Simulation summary

* BaHfS3 (barium hafnium sulfide) [#62], (120) slab: r²SCAN+rVV10 E_surf 0.85 J m⁻²
* CuBaTe2 [#14], (10-2) slab: r²SCAN E_surf 0.18 J m⁻²
* SnGaInO5 [#10], (001) slab: r²SCAN E_surf 1.13 J m⁻²
* β-BaZn2As2 [I4/mmm], (102) surface: r²SCAN+rVV10 E_surf 0.70 J m⁻²
* Ga3In2Y3O12 [#230], (110) slab: r²SCAN (remark: perhaps lowered by a distortion) E_surf 2.19 J m⁻²
* stillwellite-type barium borophosphate, (11-20) slab: r²SCAN+rVV10 E_surf 0.78 J m⁻²
* Ta4C3 [#160], (10-17) slab: r²SCAN E_surf 2.59 J m⁻²
* WZn2O4 [#15], (22-1) slab: r²SCAN E_surf 0.39 J m⁻²
* SbTeS3 [#11], (113) slab: r²SCAN+rVV10 E_surf 0.09 J m⁻²
* ordered YMg1.5Zn1.5 [#160], (12-38) slab: r²SCAN E_surf 1.23 J m⁻²
* Bi2O2Te [I4/mmm], (103) surface: r²SCAN E_surf 0.42 J m⁻²
* AgCu4Sr [#65], (010) slab: r²SCAN E_surf 0.94 J m⁻²
* Sr2GaSbO6 [R-3], (11-20) surface: r²SCAN E_surf 1.42 J m⁻²
* AlPd3Ca2 [#166], (0001) slab: r²SCAN E_surf 1.19 J m⁻²
* Ga3Te [#166], (11-26) slab: r²SCAN+rVV10 E_surf 0.43 J m⁻²
* Au2Ir3 [#166], (01-15) slab: r²SCAN E_surf 1.54 J m⁻²